formula  case  method  remark  interlayer spacing between the last cation layer of the film and the first electrode layer [Å]  buckling Δz of the first electrode plane [Å]  total Bader charge in the interface-side half of the electrode slab [e/nm²]  ⟨q_Bader⟩ of the film's outermost O atoms [e]  Δz_max of the film's O beyond its outermost cations [Å]
a shorted capacitor of polar (Pca21) Hf0.5Zr0.5O2 (001) between Ti-ended TiN(111) electrodes  8 cation planes thick, ordered alloy, rock-salt TiN strained to fit the film, abrupt single-domain model, polarization counted from cubic fluorite, with Ta in place of the metal of the electrode's first plane at its top interface, polarized away from the top interface, at the interface that the polarization points toward  r2SCAN+rVV10  not checked against measurements; the film became distorted at an interface; the film reconstructed here  2.63  0.24  5.50  -1.41  1.55